Calculated properties

PBEsol run on trigonal ZnCd2Mg3Se6 (space group P3m1, no. 156) finished: directionally averaged hole effective mass (harmonic mean) = 0.376 m_0, Hill-averaged shear modulus G_H = 15.86 GPa, Hill-averaged Young's modulus = 43.11 GPa, elastic modulus C11 = 72.72 GPa, elastic modulus C12 = 42.15 GPa
PBEsol run on tetragonal MgCs2I4 (space group I4/mmm, no. 139) (remark: doubtful: two programs disagree under PBEsol) finished: directionally averaged hole effective mass (harmonic mean) = 1.112 m_0
r2SCAN-L run on monoclinic ScSb3Se4TeS (space group Pm, no. 6) finished: directionally averaged hole effective mass (harmonic mean) = 0.298 m_0
r2SCAN run on rhombohedral PbGe3O8 (space group R-3, no. 148) (remark: doubtful) finished: directionally averaged hole effective mass (harmonic mean) = 1.999 m_0
LDA run on orthorhombic Al2BiLaO6 (space group Imm2, no. 44) (remark: doubtful: this method may have relaxed the cell to another structure than the given one) finished: directionally averaged hole effective mass (harmonic mean) = 1.559 m_0
PBEsol run on Zn4STe3 (space group I-42m) finished: directionally averaged hole effective mass (harmonic mean) = 0.219 m_0, Hill-averaged shear modulus G_H = 26.23 GPa, Hill-averaged Young's modulus = 68.06 GPa, elastic modulus C11 = 78.67 GPa, elastic modulus C12 = 44.52 GPa, elastic modulus C13 = 44.82 GPa
PBEsol run on Pb2SrS3 (space group P-3m1) finished: directionally averaged hole effective mass (harmonic mean) = 0.269 m_0, Hill-averaged shear modulus G_H = 32.11 GPa, Hill-averaged Young's modulus = 81.32 GPa, elastic modulus C11 = 97.66 GPa, elastic modulus C12 = 30.71 GPa
r2SCAN run on monoclinic GaAgSe2O8 (space group C2/m, no. 12) (remark: doubtful) finished: directionally averaged hole effective mass (harmonic mean) = 4.382 m_0